Calculated properties

- AgBC4PN3 (R3m, rhombohedral): HSE06 mean electron effective mass 3.25 electron masses
- Pb2Cd4Se3Te3 (Cm, monoclinic), P = 3 GPa: PBEsol+D3(BJ) mean electron effective mass 0.44 electron masses
- MgLa2TiO6 (R-3, rhombohedral): PBEsol mean electron effective mass 2.12 electron masses
- Cd2Mg4S5Se (P3m1, trigonal): HSE06 mean electron effective mass 0.26 electron masses
- RbKCdO2 (I4mm, tetragonal), under biaxial strain of +1.5% in the (001) plane: revTPSS mean electron effective mass 0.68 electron masses
- Ba2SrMoO6 (Fm-3m, cubic): r2SCAN mean electron effective mass 0.84 electron masses
- LiSr2AuO4 (P4/mmm, tetragonal), under biaxial strain of +1% in the (001) plane: r2SCAN mean electron effective mass 1.05 electron masses
- CTe2 (Pbcn, orthorhombic): rVV10 (remark: doubtful) mean electron effective mass 0.59 electron masses